First-principles data

Within rev-vdW-DF2, Al(CH3CH(CH2)CH3)2 adsorbed on Al-terminated RuAl(100) is found to have a nearest-neighbour Al_ads–Ru_surf distance of 2.49 angstrom, a shortest aluminum-aluminum bond from adsorbate to surface of 2.58 angstrom, a nearest-neighbour C_ads–Al_surf distance of 2.37 angstrom, a maximum Al–C bond distance in the adsorbate of 2.13 angstrom and a maximum C-C bond length within the adsorbate of 1.54 angstrom.
Within vdW-DF2, Al(NMe2)3 adsorbed on bare Ru(0001) (non-dissociative adsorption, θ = 0.99 nm⁻²) is found to have a shortest interfacial Al-Ru bond, adsorbate Al to substrate Ru of 2.69 angstrom.